crystal & symmetry & theory & b-axis hole effective mass [mₑ] & hole mass along the a-axis [mₑ] & hole effective mass mh* normal to the (001) plane [mₑ] \\
\hline
CsAcGeS₄ & No. 11 & r2SCAN+rVV10 & 0.28 & 5.6 & 32 \\